Simulation summary

ordered Cs0.25K0.25Rb0.5MgSb [#107] | DFT (LDA) | V/N 32 Å^3/atom
ordered Ge0.125Si0.875 [#8], constrained to the SnSi7 lattice | DFT (LDA) | theoretical bandgap energy 0.5 eV
As3PTe6 [#8] | DFT (LDA) (remark: doubtful: it includes the strain energy of another functional's geometry) | mixing energy relative to As2Te3 and P2Te3 in the C2/m structure 5.462 meV per atom
D019 Ni3Sn, -1.6% isotropic strain within the (10-10) plane | SevenNet-l3i5 (machine-learned potential) (remark: without LO-TO splitting) | highest phonon wavenumber at q = 0 (without LO–TO splitting) 275 1/cm
Cs3La3S3Te2Se [#8] | BEEF-vdW | V/N 38 Å^3/atom
ordered BeZn0.5Cd0.5Te2 [#7] | DFT (r2SCAN) | lowest q = 0 optical phonon frequency ν_opt (minus sign if imaginary) 42.98 1/cm
TiIrRhPt [#47] | DFT (r2SCAN) (remark: without LO-TO splitting) | highest phonon wavenumber at q = 0 (without LO–TO splitting) 222 1/cm
Pb4CdSTe4 [#166] | DFT (r2SCAN) | V/N 32 Å^3/atom
BeCd3TeSe3 [R3m] | DFT (PBEsol) (remark: doubtful) | mean clamped-ion dielectric constant 7.839 | isotropically averaged refractive index n(λ → ∞) 2.800
Nb5MoC3N3 [#156] | hybrid DFT (HSE06) | electronic density of states near the Fermi level (within about 0.4 eV) 0.291 states/eV per atom
ordered HgS0.5Se0.5 [#122] | PET-OMAD-S (machine-learned potential) | lowest q = 0 optical phonon frequency ν_opt (minus sign if imaginary) 15.30 1/cm
Ba4PI5 [#12] | r²SCAN+D3(BJ)-ATM+SOC (remark: doubtful: it includes the strain energy of another functional's geometry) | ΔH_f -2.1 eV atom⁻¹